Computed values

Within r²SCAN on HSE06 geometries, interstitial Au (Au_i) in 4H-SiC (4H polytype, charge 0, spin 1/2, about C1 symmetry, nucleus: Si with 4 C at 1.81 to 1.90 Å, 2.69 Å from the atom with the most spin) (remark: this charge is never the stable one) is found to have a net spin within the atom's Voronoi cell of 0.041 electrons.
the second transition state in the aqueous cleavage of the Si-N bond of Si(SiH3)2(NH2)-NHSiH3 (a cluster model of silicon-rich nitride) by water (helped by H3PO4) (3 further explicit waters, etchant at 1 mol/L, associative path; at this point: H transfer) was studied in B3LYP-D4/C-PCM, where its d(Si–N) for the bond to the leaving group equals 1.823 Å and its magnitude of the imaginary wavenumber equals 965 cm⁻¹.
A Zn atom (bonded to 4 O at 1.90 to 2.05 Å) in indium zinc oxide (amorphous, 2 In per 1 Zn) (defect-free, quenched sample 5) was studied in LAK on r²SCAN geometries (remark: such values missed their lab check; a learned potential made the glass), where its C_Q(⁶⁷Zn) equals -12.9 MHz.
the third transition state in the aqueous cleavage of the Zr-N bond of Zr(OH)3-NHZr(OH)3 (a cluster model of the oxidised surface of a nitride of Zr) by HF2⁻ (3 further explicit waters, etchant at 1 mol/L, a path on which the metal first binds the new group; at this point: Zr-N breaks) was studied in B3LYP-D4/C-PCM, where its d(Zr–N) for the bond to the leaving group equals 3.460 Å and its magnitude of the imaginary wavenumber equals 70 cm⁻¹.
Within optB88-vdW//rev-vdW-DF2, AlCl3 adsorbed on Al/Sc-terminated Al3Sc(111) precovered with 8.6 Cl per nm² (1.16 nm² cell) (remark: the same calculation in rev-vdW-DF2 missed its lab check on clean surfaces; an adsorbed state may be short-lived; it binds differently on the clean surface) is found to have a change in E_ads with respect to the pristine surface (positive = less strongly bound) of 1.35 eV.
An O atom (neighbours Ga at 1.85 Å (which has 4 O), Ga at 1.86 Å (5 O), Zn at 2.00 Å (4 O); 1.65 Å from the defect) at an O vacancy (charge +2; the missing O was bonded to 2 Ga and 1 Zn; nearest metals Zn at 1.8 Å, Ga at 2.0 Å, Ga at 2.4 Å, Ga at 3.0 Å and Zn at 3.2 Å) in gallium zinc oxide (amorphous, 1 Ga per 1 Zn) was studied in r²SCAN (remark: not checked against measurements; a learned potential made the glass; without the cell's charged background, about 0.2 eV higher per unit of positive charge; with the core hole its sign may differ), where its O 1s BE shift (initial state only) vs. mean O BE of the defect-free film equals 0.35 eV and its defect-induced initial-state shift in the O 1s binding energy of the same atom equals 0.64 eV.
Within r²SCAN+rVV10, the reaction PH3(g) → PH2* + H* (dissociative adsorption; PH2 goes to the Ga atom and H to the As atom) at two bonded surface atoms (bare Ga and bare As) on clean GaAs(110) surface under +3.0% in-plane strain (1.44 nm² cell) is found to have a length of the newly formed P-Ga bond in the product of 2.33 Å and a length of the newly formed H-As bond in the product of 1.51 Å.
Within r²SCAN, an O atom (bonded to 2 Ga and 1 Zn; 3.07 Å from the defect) at interstitial H (charge -1; as a hydroxyl; nearest metals Ga at 2.4 Å, Ga at 2.5 Å, Ga at 2.5 Å, Ga at 2.6 Å and Zn at 2.6 Å) in amorphous Ga-Zn oxide (Ga:Zn = 5:1) (remark: such values missed their lab check; a learned potential made the glass; metals trap two of the electrons; includes a lasting rearrangement of the glass) is found to have a ¹⁷O quadrupole coupling constant (C_Q) of 4.96 MHz and an asymmetry parameter η of the electric field gradient tensor of 0.46.
Vacancy-mediated migration of Sc in IrAl (space group Pm-3m) (on Ir's site, paired with a vacancy of Ir) was studied in RPBE on r²SCAN geometries (remark: not checked against measurements; an upper bound; activation energies built on it missed their lab check), where its activation energy for migration in three dimensions equals 4.48 eV and its highest transition-state energy among the impurity hops, referenced to the ground-state impurity–vacancy complex equals 1.69 eV.
Within HSE06 ΔSCF on r²SCAN+rVV10 geometries, a C atom (in C12H29N3Ta; bonded to 2 H, N and C; one of 4 alike) of the adsorbed product of the step O-H* + Ta(NtBu)(NEt2)3 → O-Ta(NtBu)(NEt2)2* + HNEt2 on hydroxylated m-ZrO2(-111) at a bridging OH coverage of 4.5 nm⁻² (coverage 0.75 per nm²) (remark: not checked against measurements; the product may have lower forms) is found to have a core-level C 1s binding-energy shift (relative to C bonded to 2 H, N and C in gaseous Ta(NtBu)(NEt2)3, a mean over 6 such atoms) of -0.69 eV.
Within r²SCAN, P on the Mg site (P_Mg) in MgZnO2 (space group Pmc21) (an ordered alloy) is found to have a Bader charge on P for defect charge state q = +3 of 3.87 e and a Bader charge on P for defect charge state q = +1 of 2.31 e.
Within r²SCAN, an O atom (bonded to 1 Ga and 3 Zn; 3.23 Å from the defect) at an O vacancy holding two H (charge 0; as two H on metals; the missing O was bonded to 1 Ga and 3 Zn; nearest metals Ga at 1.8 Å, Zn at 2.0 Å, Zn at 2.7 Å, Zn at 2.8 Å and Zn at 3.1 Å) in amorphous Ga-Zn oxide (Ga:Zn = 1:5) (remark: not checked against measurements; a learned potential made the glass; with the core hole its sign may differ) is found to have an O 1s BE shift (initial state only) vs. mean O BE of the defect-free film of 0.13 eV and a defect-induced initial-state shift in the O 1s binding energy of the same atom of 0.01 eV.
Within PBEsol ΔSCF on r²SCAN+rVV10 geometries, an O atom (in C5H12AlO; bonded to C and Al, and to 2 Ta of the surface) of reacted AlMe2(OiPr) (split into C5H12AlO (on Ta) and H (on Ta)) on clean Ta(110) (coverage 0.81 per nm²) (remark: not checked against measurements; other products may be lower) is found to have a core-level O 1s binding-energy shift (relative to O bonded to C and Al in gaseous AlMe2(OiPr), after adding the adsorbate-free surface's work function) of 0.31 eV.
The removal of one surface atom as GeCl2(g) on Ge(100)-(2×1), with one H on each dimer atom, after adsorbing 1.6 HCl per nm² (1.28 nm² cell) was studied in r²SCAN+rVV10 (remark: not checked against measurements; a rebuilt layer, which a real surface needn't reach; an upper bound), where its ΔE_removal at the most favorable site found, with any ligands drawn from the surface equals 3.64 eV.
Within HSE06 on r²SCAN geometries, Ir_i in amorphous Ta3N5 (charge +2, mean over cells) (remark: not checked against measurements; a learned potential made the glass; a lower path may be missing; charge or spin leaves the guest in some cells) is found to have an activation barrier for moving 10 Å from the ground-state site of 2.60 eV.
thermal ALD of Ni2Al3 on Al-terminated Ni2Al3(10-11) using Ni(Me-amd)2 followed by Al(CH3)2Cl and then H2 (doses: 10 Pa for 2 s then 100 Pa for 10 s then 100 Pa for 10 s, with 5 s purges, Me-amd: N,N'-dimethylacetamidinate) was studied in a mean-field microkinetic model on r²SCAN+rVV10//rev-vdW-DF2 (worse than guessing on published processes) (remark: this model missed its lab check; growth from the precursor alone may be false; the precursor already loosens a ligand as it lands; the model has no sink for the precursor's carbon, so any that stays limits growth; saturation is unsure, as dense layers rebuild the surface; the cycles deposit an excess of the co-reactant's metal, off the film's composition, with solid AlN favoured; the amount may depend on the film's assumed reach; the co-reactant alone keeps depositing its own metal), where its net Al loading per cycle at T = 400 °C equals 260 atoms/nm² and its net Ni loading per cycle at T = 400 °C equals 4.5 atoms/nm².
Within LAK on r²SCAN geometries, an In atom (bonded to 6 O; 3.98 Å from the defect) at interstitial H (charge +1; as a hydroxyl; nearest metals Ga at 2.3 Å, Zn at 2.3 Å, Zn at 2.7 Å, Ga at 2.8 Å and In at 3.0 Å) in low-density a-InGaZnO4 (ρ = 5.53 g/cm³) (remark: such values missed their lab check, which had only other elements; a learned potential made the glass) is found to have a ¹¹⁵In nuclear quadrupole coupling constant (C_Q) of 110 MHz.
A Si atom (in Cl2Si; bonded to 2 Cl, and to 2 N of the surface) of reacted SiCl4 (split into Cl2Si (on N) and 2 × Cl (on Si)) on clean β-Si3N4(10-10) surface (coverage 0.76 per nm²) was studied in r²SCAN on r²SCAN+rVV10 geometries (remark: other products may be lower), where its ground-state Bader charge of Si equals 2.98 e, its net Bader charge of the core-ionized silicon atom, core-hole charge included equals 2.69 e and its increase in the adsorbate's Bader electron population with the core hole (an overestimate of the charge transfer) equals 0.58.
The Zr–Li complex (Zr_Ga–Li_Ga) in monoclinic Ga2O3 (charge +1, spin 1, on the Ga site with 4 O at a mean 1.84 Å and the Ga site with 6 O at a mean 2.00 Å, about C1 symmetry, nucleus: O with 1 Li at 1.95 Å and 2 Ga at 2.01 to 2.02 Å, with the most spin) was studied in HSE06, where its Np↑ − Np↓ in the atom's PAW sphere equals 0.725 electrons.
A Zn atom (bonded to 3 O at 1.91 to 2.11 Å and 1 S at 2.27 Å; bonded to the added S; 1.7 Å into the amorphous InGaZnO4 from the interface) at an O vacancy with added S (charge 0; 2.6 Å into the amorphous InGaZnO4 from the interface) in a stack of all-amorphous Al2O3-on-InGaZnO4 stack was studied in r²SCAN ΔSCF on HSE06 geometries (remark: atoms' shifts narrowly missed their lab check; one small model of the interface), where its ΔEB(Zn 2p) relative to the same atom in the defect-free system equals 0.09 eV.
Within r²SCAN+rVV10, one Sn atom on free-standing monolayer 1T-HfSe2 with two Se vacancies, one in each face and as close as they can be (where it lands) (remark: this method missed its lab check) is found to have a perpendicular distance from the mid-plane of the sheet of 2.03 Å.
Within HSEsol, the H–Y complex (H_i–Y_Hf) in monoclinic HfO2 (in its lowest form at each charge) (remark: not checked against measurements) is found to have a charge-state transition level (0/+) referenced to the VBM of 0.24 eV, a linear pressure coefficient of ε(+1/0) − E_VBM of 8 meV/GPa and a pressure coefficient of the energy separation from the (+1/0) level up to the CBM of 3 meV/GPa.
Within r²SCAN ΔSCF on r²SCAN+rVV10 geometries, a W atom (in F5W; bonded to 5 F, and to 3 Pd of the surface) of the adsorbed product of the step WF6 → WF5* + F* on bare Pd(111) (coverage 0.95 per nm²) (remark: its lab check passed, but had no case like this; its calibration, in a metal, may not carry over; the product may have lower forms; less sure for a transition metal in a compound) is found to have an EB(W 4f7/2) (EF = 0, calibrated to one experimental line) of 34.31 eV.
An O atom (bonded to 3 In and 1 Ga; to 2 In and 1 Ga without the defect; 2.97 Å from the defect) at an O vacancy holding two H (charge 0; as two H on metals; the missing O was bonded to 3 In and 1 Ga; nearest metals In at 1.9 Å, In at 2.1 Å, Ga at 2.4 Å, In at 2.5 Å and In at 3.9 Å) in indium gallium oxide (amorphous, 1 In per 1 Ga) was studied in LAK on r²SCAN geometries (remark: such values missed their lab check; a learned potential made the glass), where its ¹⁷O quadrupole coupling constant (C_Q) equals -2.73 MHz.